Formula; Case; Functional; Remark; Et − Ev (+1/0), In0.5Ga0.5As [eV]
normal As-As bond with an extra N atom near the Al2O3/In0.5Ga0.5As(001) interface with As termination; 1.2 Å beneath the top (001) surface of In0.5Ga0.5As, As-terminated, in contact with Al2O3, interface 1; TASK; "one site in one model; a metastable level in HSE06; includes a wider rearrangement of the stack; the same calculation in HSE06 missed its lab check"; 0.50